First-principles data

Within r2SCAN+rVV10, a Tc2OBr2Cl4(40-1) slab [C2/m] is found to have a surface energy of 0.15 J/m2. Within r2SCAN, a Zn3GaN3(10-11) slab [R3m] is found to have a surface energy of 1.29 J/m2. Within r2SCAN+rVV10, a VCoSb(110) slab [F-43m] is found to have a surface energy of 1.48 J/m2. a Na2RuTaO6(100) slab [P21/c] was studied in r2SCAN (remark: may be polar), where its surface energy equals 1.19 J/m2. Within r2SCAN+rVV10, a SbC2N2F5(110) slab [Cmcm] is found to have a surface energy of 0.16 J/m2. The (011) surface plane of PrH3 (praseodymium(III) hydride) [Pmmn] was studied in r2SCAN, where its surface energy equals 0.63 J/m2. Within r2SCAN+rVV10, the (130) surface of BiNi2MoO4NF2 [Cm] is found to have a surface energy of 0.87 J/m2. The (001) surface of MgMo2O7 [P21/c] was studied in r2SCAN+rVV10, where its surface energy equals 0.30 J/m2. Within r2SCAN, a BaMnO2(001) slab [Imma] is found to have a surface energy of 0.45 J/m2. a Sc3HfH8(111) slab [I4/mmm] was studied in r2SCAN, where its surface energy equals 1.35 J/m2. a Li7SbSe2(103) slab [I4/mmm] was studied in r2SCAN, where its surface energy equals 0.38 J/m2. a ScZn2(20-23) slab [P63/mmc] was studied in r2SCAN, where its surface energy equals 1.51 J/m2. Within r2SCAN, the (01-13) surface of Ti3NbMn6Al2 [P3m1] is found to have a surface energy of 2.13 J/m2. a V9In2Bi(0001) slab [P-3c1] was studied in r2SCAN, where its surface energy equals 1.94 J/m2. Within r2SCAN, an ordered CaMg1.5Zn0.5P2(02-21) slab [P-3m1] is found to have a surface energy of 0.63 J/m2. Within r2SCAN+rVV10, a CsFeSe2(110) slab [C2/c] is found to have a surface energy of 0.24 J/m2.